LDA run on La3Ni2 [I4/mmm] finished: density of states within about 0.2 eV of the Fermi level = 1.241 states/eV per atom
HSE06 run on tetragonal Cu1 O1 P1 Th1 [#129], +2% equibiaxial strain in (110) finished: density of states within about 0.2 eV of the Fermi level = 0.018 states/eV per atom
vdW-DF2 run on Ti3Sn [Pm-3m] (remark: doubtful: the average over energy may be far from the value at the Fermi level itself, and can even change the other way) finished: density of states within about 0.2 eV of the Fermi level = 1.665 states/eV per atom
GGA-PBEsol run on tetragonal As1 Au3 Ba2 Pb4 [#115] (remark: doubtful) finished: density of states within about 0.2 eV of the Fermi level = 0.477 states/eV per atom
rev-vdW-DF2 run on rhombohedral Ge2 P2 Sr1 [#166], uniaxial strain ε = -0.75% along [0001] finished: density of states within about 0.2 eV of the Fermi level = 0.049 states/eV per atom, energy relative to the unstrained cell = 0.282 meV/atom, uniaxial stress, positive in tension = -0.471 GPa
r²SCAN run on ScRhPtSn [I-4m2] (remark: doubtful: the average over energy may be far from the value at the Fermi level itself, and can even change the other way) finished: density of states within about 0.2 eV of the Fermi level = 0.351 states/eV per atom
r²SCAN run on TaAs [Fm-3m] finished: density of states within about 0.2 eV of the Fermi level = 0.757 states/eV per atom, mean Fermi velocity = 6.493 10⁵ m/s, shear modulus (Hill average) = 55.92 GPa, Young's modulus (Hill average) = 150.9 GPa, elastic constant C11 = 386.7 GPa, elastic constant C12 = 57.19 GPa
GGA-PBEsol run on IrNi4 [Immm] finished: density of states within about 0.2 eV of the Fermi level = 1.730 states/eV per atom, spin polarisation near the Fermi level = -20.52 %, largest spin moment on one atom = 0.512 μB
BLYP run on tetragonal Ag1 Cu3 In5 [#119], [001]–[100] shear strain: +1.5% finished: density of states within about 0.2 eV of the Fermi level = 0.328 states/eV per atom
WC run on rhombohedral Ga3 In2 N3 Sb2 [#160] finished: density of states within about 0.2 eV of the Fermi level = 0.176 states/eV per atom
LDA run on epsilon-NbN [P63/mmc], at 1.5 GPa, started as P63/mmc finished: density of states within about 0.2 eV of the Fermi level = 0.570 states/eV per atom
GFN1-xTB (tight binding) run on monoclinic Nb1 Pt2 S4 Se2 [#12] finished: density of states within about 0.2 eV of the Fermi level = 0.743 states/eV per atom
r²SCAN run on hexagonal Sc1 Te1 [#194], +2% equibiaxial strain in (0001) finished: density of states within about 0.2 eV of the Fermi level = 0.609 states/eV per atom, energy relative to the unstrained cell = 5.467 meV/atom, mean in-plane stress, positive in tension = 1.718 GPa
r²SCAN run on Pt6AgAu [P4/mmm], -3% biaxial strain in the (001) plane finished: density of states within about 0.2 eV of the Fermi level = 0.924 states/eV per atom, mean in-plane stress, positive in tension = -7.614 GPa
GGA-PBEsol run on BaCa2Sn [Cmcm], +1.6% biaxial strain in the (001) plane, other dimensions held finished: density of states within about 0.2 eV of the Fermi level = 0.569 states/eV per atom, energy relative to the unstrained cell = 3.362 meV/atom, mean in-plane stress, positive in tension = 0.868 GPa
HSE06 run on B2 NiMn [Pm-3m] finished: density of states within about 0.2 eV of the Fermi level = 0.134 states/eV per atom, spin polarisation near the Fermi level = 100 %, largest spin moment on one atom = 4.072 μB